Simulation summary

crystal; system; functional; remark; result
Ti interstitial defect in hydrogenated amorphous silicon nitride with excess Si (SiN:H, 13 at.% H); +3 charge state, Fermi level at the middle of the gap, averaged over supercells using the most stable site in each; PBEsol on r2SCAN geometries; "not checked against measurements; the glass is a bond-switching model; the guest binds to a flaw of the glass in some cells"; "E_sol vs. bulk Ti 3.37 eV; solution energy with a gas-phase Ti atom as reference -2.45 eV"
fluorinated ZnO(10-10) (wurtzite) with F at 11.9 per nm²; "B atom (in BCl2; bonded to 2 Cl, and to O of the surface) of reacted BCl3 (split into BCl2 (on O) and Cl (on Zn)), adsorbate coverage of 0.75 per nm²"; PBEsol ΔSCF on r2SCAN+rVV10 geometries; "its lab check passed, but had no case like this; the surface is metastable, as it has a lower form; other products may be lower"; B 1s BE (vs. E_vac of the adsorbate-free surface, one-point calibration to experiment) 199.33 eV
amorphous Al2O3 on β-Ga2O3(-201); "Ga atom (bonded to 1 H at 1.57 Å and 3 O at 1.88 to 1.93 Å; bonded to the added H; 0.2 Å into the β-Ga2O3 from the interface) at interstitial H (charge -1; 1.1 Å into the amorphous Al2O3 from the interface) in a stack"; r2SCAN ΔSCF on HSE06 geometries; "atoms' shifts narrowly missed their lab check; one small model of the interface; the glass has partly ordered"; Ga 2p core-level shift relative to the mean line in defect-free β-Ga2O3 -0.99 eV
cubic yttrium sesquioxide; native O interstitial complexed with a substitutional Zr impurity at the Y site, C1 geometry, q = +1; PBEsol at r2SCAN's lattice; -; bond length r(O–O) in the defect center 1.467 Å